Simulation summary

With LDA, we obtain for Zn3SeTeS in Cc (remark: doubtful: it includes the strain energy of another functional's geometry) an E_mix (ref. Zn3SeTe2 and Zn3SeS2, both Cc) of 19.83 meV atom⁻¹.